Computed values

Crystal, Symmetry, Functional, Remark, Result
PSTh, "P4/nmm, No. 129", r²SCAN, -, E_form -1.8 eV per atom
GeS2Sr2Te2, "P2_1/m, No. 11", r2SCAN + SOC, "The undoped crystal's own electrons and holes change the coefficient by 10 μV/K or more up to 10¹⁸ per cm³ at 600 K and up to 10¹⁹ at 900 K, and the second set's often at heavier doping and lower temperature too. Those values hang on the gap, and on giving electrons and holes the same relaxation time. r2SCAN usually makes a gap too narrow. HSE06 gives these bands a gap of 0.99 eV", "relaxation-time-normalized conductivity at 300 K (undoped, third-highest principal value) 3.9e-06 ×10¹⁸ per Ω m s; relaxation-time-normalized conductivity at 600 K (undoped, third-highest principal value) 0.0040 ×10¹⁸ per Ω m s; relaxation-time-normalized conductivity at 900 K (undoped, third-highest principal value) 0.049 ×10¹⁸ per Ω m s"